DFT results

We ran r2SCAN+rVV10//rev-vdW-DF2 on MoBr₄* + H* ⟶ MoBr₃* + HBr* over the Si-terminated tetragonal-phase MoSi₂(112) slab precovered with 7.3 H atoms per nm² (1.24 nm² cell) (remark: the same calculation in rev-vdW-DF2 missed its lab check on clean surfaces' barriers; the surface itself rearranges; the layer rearranges into a higher form than its reference, and a lower one may exist; only an estimate, as no saddle converged) and found that its activation energy relative to the separately adsorbed reactants is 2.17 eV. When an O atom (bonded to 3 In and 1 Ga; 3.60 Å from the defect) at an O vacancy holding one H (charge +1; as H on metal; the missing O was bonded to 2 Ga and 1 Zn; nearest metals Ga at 1.8 Å, Zn at 1.9 Å, Ga at 2.8 Å, Ga at 3.2 Å and In at 3.5 Å) in amorphous multicomponent oxide with In, Ga and Zn cations in a mole ratio of 10:1:1 is calculated with HSE06 on r2SCAN geometries (remark: such values missed their lab check; a learned potential made the glass), the ¹⁷O quadrupolar coupling constant C_Q is -2.74 MHz. We ran r2SCAN on Ti on Si's site next to interstitial C in 4H-SiC (space group P63mc) (in its lowest form at each charge) (remark: not checked against measurements) and found that its defect relaxation volume for q = 0 is 15.5 Å³, its rate of change of formation energy with (001) in-plane biaxial tensile strain at charge 0 is -547 meV/%, its strain derivative of the defect formation energy for uniaxial stress along [100] (tensile strain positive), charge state 0, minimum over defect orientations is -268 meV/% and its maximum ∂E_form/∂ε over orientations, uniaxial tension along [100] with lateral relaxation, charge state 0 is -122 meV/%. We ran r2SCAN on an interstitial N2 molecule in amorphous Ga-Zn oxide (Ga:Zn = 1:2) (remark: a learned potential made the glass; not checked against measurements; a lower hop is often missed; one hop doesn't show how mobile it is) and found that its site-to-site standard deviation of the lowest activation energy for a single N₂ hop (sites beside voids, charge 0) is 0.42 eV. We ran r2SCAN molecular dynamics on one impact of a neutral 25 eV Ar atom on Cl-covered α-cristobalite SiO₂(101) (4.9 Cl atoms/nm²) (incident along the normal, aimed at a point 0.1 Å from the highest Si atom, on a line that passes 0.79 Å from Cl 1.9 Å above the top and 0.10 Å from Si at the top, slab at 0 K, depths below the host's highest atom, negative above it) (remark: one trajectory, not a mean) and found that its kinetic energy of the impinging particle at a simulation time of 1.2 fs is 25.00 eV, its kinetic energy of the impinging particle at a simulation time of 7.1 fs is 24.89 eV, its kinetic energy of the impinging particle at a simulation time of 13 fs is 23.85 eV, its kinetic energy of the impinging particle at a simulation time of 19 fs is 18.34 eV, its kinetic energy of the impinging particle at a simulation time of 24.3 fs is 9.90 eV and its kinetic energy of the impinging particle at a simulation time of 29 fs is 6.59 eV. When the aqueous cleavage of the Sn-O bond of Sn(OH)3-OIn(OH)2(H2O) (a cluster model of an oxide of In, Ga, Zn or Sn, such as IGZO or ITO) by HCl (3 further explicit waters, etchant at 1 mol/L, its parts already together, a path on which the metal first binds the new group) is calculated with ωB97M-V/SMD//B3LYP-D4 (remark: this method missed its lab check; the metal has fewer neighbors than in many solids, so may react far more easily than its film; the metal may hold too few waters; ωB97M-V's barriers on metals are below measured ones; forms with a further bridge, which can be much lower, were left out), the Gibbs free energy barrier at 25 °C (largest rise from the reactants or any preceding minimum) is 50.4 kJ/mol and the log10 k (Eyring, per bond, k in s⁻¹, 25 °C, 1 M preassociated etchant) is 4.0. When silicon substituted for carbon near the interface of SiO₂ with the (112̄0) face of 4H-SiC (6.8 Å into the 4H-SiC from interface 1, at a site bonded to 4 Si) is calculated with HISS (remark: one site in one model; one charge is only metastable; the same calculation in HSE06 missed its lab check), the position of the +2/+1 charge transition level relative to the valence-band maximum of 4H-SiC is -0.12 eV. When α-Ga₂O₃ (R-3c) doped with Zr on 6.25% of the Ga sites (2.6×10²¹ cm⁻³) (periodic array of neutral dopants, at the undoped r2SCAN lattice, no spin-orbit coupling) is calculated with HSE06 on r2SCAN geometries (remark: not checked against measurements), the calculated E_g (undoped host) is 4.616 eV.